{"formula": "ZnGaInO4", "sg": "P2/m", "case": "Fe substitutional on Ga (Fe(Ga)), Ga and Zn ordered in rows, charge +1, spin 2, about Cs symmetry, nucleus: O with 1 Fe at 1.81 Å and 3 In at 2.33 to 2.34 Å, 1.81 Å from the atom with the most spin", "xc": "DFT-HSE06", "¹⁷O A-tensor eigenvalue of smallest magnitude [MHz]": 7.40, "intermediate-magnitude principal value of the ¹⁷O hyperfine tensor [MHz]": -10.9, "principal component of A(¹⁷O) with the largest absolute value [MHz]": -11.2, "core-polarisation term of the isotropic ¹⁷O HFCC [MHz]": -0.42}